DFT results

Formula & Space group & Functional & Remark & Energy of mixing from HfAuIn and HfAuGa in the F-43m structure [meV/atom] \\
\hline
Hf$_2$Au$_2$InGa & P$\bar{4}$m2, #115 & DFT-LDA & doubtful: it includes the strain energy of another functional's geometry & 9.796 \\